Within RPBE, bcc Mo bicrystal with an asymmetric Σ17 61.9° boundary, (1 -5 5)/(-7 -1 1), containing interstitial O (ML-potential energy ranking 1 of 60 (1 = lowest energy), solute loading 0.71 atoms per nm²) (remark: not checked against measurements; the solute changed the boundary's structure) is found to have a segregation energy relative to the most stable bulk Mo site (negative = bound) of -2.27 eV.